First-principles data

Ag5BiSe5 (space group C2/m)
functional: r2SCAN meta-GGA
colour parameter L*: 68
a* value: 0.00
CIE b*: -1
C*: 1

ScAgIn (space group P6̄2m, No. 189)
functional: r2SCAN meta-GGA
colour parameter L*: 77
a* value: 1
CIE b*: 7
C*: 7

YPdZnIn (space group F4̄3m, No. 216)
functional: r2SCAN meta-GGA
colour parameter L*: 81
a* value: 5
CIE b*: 23
C*: 23

PdBiSb (space group P4/nmm, No. 129)
functional: r2SCAN+rVV10
colour parameter L*: 86
a* value: -3
CIE b*: -1
C*: 4